{"compound": "bare C54-TiSi2(001)", "system": "surface Ti atom (bonded to 7 Si, and to F of the adsorbate; level with the adsorbate-free surface's top heavy atom; one of 2 alike) beside reacted octafluorocyclobutane (split into F (on Ti), C4F5 (on Ti) and 2 × F (on Si and Ti)), coverage 0.64 per nm²", "method": "RPBE ΔSCF on r²SCAN+rVV10 geometries", "remark": "its lab check passed, but had no case like this; the thin slab distorts; the surface is metastable, as it has a lower form; other products may be lower", "binding energy offset of the titanium 2p3/2 photoemission peak from the substrate's own peak [eV]": 0.65}
{"compound": "pristine TiN(100)", "system": "surface Ti atom (bonded to 5 N, and to 2 C of the adsorbate; 0.1 Å below the adsorbate-free surface's top heavy atom) beside intact adsorbed C2H4, coverage 0.86 per nm²", "method": "PBEsol ΔSCF on r²SCAN+rVV10 geometries", "remark": "its lab check passed, but had no case like this", "binding energy offset of the titanium 2p3/2 photoemission peak from the substrate's own peak [eV]": 0.05}